Computed values

We ran r²SCAN on CaFe4B4 (space group P4_2/n) and found that its boron electric field gradient (Vzz) is 1.31 ×10²¹ V/m², its B-site field-gradient asymmetry parameter is 0.25, its unsigned quadrupole coupling constant (QCC) of B is 1.29 MHz and its maximum boron nuclear quadrupole resonance (NQR) frequency is 0.652 MHz. We ran r²SCAN+U on Rb2KUF6 (space group P2_1/c) and found that its Js is 0.17 T.